First-principles data

ScMg3Pt4 (Pmma)
functional: r2SCAN
modulus of rigidity: 38 GPa
Young's modulus of elasticity: 104 GPa

NaTaO2 (P6_3/mmc)
functional: HSE06
magnetic moment: 0.0 μ_B/atom